Computed values

- Ir₃Pd (space group Pm3̄m): MACE-MPA-0 (machine-learned potential) transverse sound velocity vt of the polycrystalline aggregate 2.829 km s⁻¹, ΘD (elastic) 385.4 K
- HfWN2 (space group P3), neutral Hf vacancy (3-fold site), 36-atom cell: PBE avg. 1NN radial relaxation around the defect (+ outward, − inward) 0.054 Å, largest displacement of a host atom 0.068 Å
- HfSSe (space group P3m1), Se-site Cl (ClSe) (site 1 of 4), dopant: Cl, 25%: PBE+D3(BJ) lattice parameter a 3.626 Å, lattice constant c 23.65 Å, average distance from the dopant site to its 3 nearest neighbors 2.644 Å, lattice volume change on a per-atom basis -2.124 %
- TaInSe₂ (space group P6̄m2), (112̄0) slab, slab thickness = 6.8 Å: PBEsol vacuum work function 4.35 eV
- rhombohedral Bi (space group R-3m), (11-20) surface, 6.9 Å film: PBE E_surf 0.37 J/m2; vs observed: Bi (phase not stated): mean surface energy 0.55 J/m² (523 K)
- ordered Hf₀.₇₅Zr₀.₂₅O₂ (space group Amm2), neutral Hf vacancy (VHf) (site 2 of 2), supercell size: 24 atoms, reference: pure elements: r2SCAN (remark: doubtful: it includes the strain energy of another functional's geometry) defect formation energy 17.12 eV
- SrMgSe₂ (space group P4/mmm), (110) slab, slab thickness = 14.8 Å: PET-OMAD-S (machine-learned potential) E_surf 0.22 J/m2
- ordered NbAs₀.₅P₀.₅ (space group Imm2), (010) slab, slab thickness = 5.1 Å: PBEsol vacuum work function 4.46 eV
- Sc2O3 (space group P-3m1), (0001) surface, 16.6 Å film: HSE06 calculated minimum direct energy gap 5.678 eV; vs observed: bulk Sc2O3 (Ia-3): band gap 6.0 eV (approximate)
- Co₂NiSi₆ (space group Immm), (001) slab, slab thickness = 11.2 Å: WC electronic density of states near the Fermi level (within about 0.2 eV) 0.450 states/eV per atom
- Ta₂NbGe₃Si₃ (space group C2): PET-OMat-S (machine-learned potential) heat of formation -0.36 eV/atom
- Na3PS4 (space group I-43m), (001) surface, 13.8 Å film: PBE+D3(BJ) CBM depth below vacuum 3.32 eV